First-principles data

- orthorhombic Cd4OS3 [Pmn21], uniaxial ε_[100] = +3%, ε_⊥ = 0: LC-ωPBE calculated smallest direct gap 6.689 eV
- Mg2HgZn2S5 [I-4m2]: r2SCAN-L calculated smallest direct gap 1.748 eV
- orthorhombic HRhS2 [Pmn21]: r2SCAN+rVV10 calculated smallest direct gap 0.662 eV
- rhombohedral HgBe4SSe4 [R3m]: HSE06 hybrid DFT calculated smallest direct gap 1.584 eV